the reaction CoH(PF3)3* → CoH(PF3)2* + PF3* on Si-terminated CoSi2(111) / rev-vdW-DF2 / Co-P distance in the transition state (breaking bond): 3.10 Å / magnitude of the transition state's imaginary frequency (rigid slab): 57 cm-1 / net Bader charge on the adsorbate in the transition state: -0.43 e / zero-point correction to the forward barrier: -0.04 eV
the reaction CoH(PF3)3* → CoH(PF3)2* + PF3* on Co/Si-terminated CoSi(100) / rev-vdW-DF2 / Co-P distance in the transition state (breaking bond): 3.23 Å / magnitude of the transition state's imaginary frequency (rigid slab): 22 cm-1 / net Bader charge on the adsorbate in the transition state: -0.47 e / zero-point correction to the forward barrier: 0.00 eV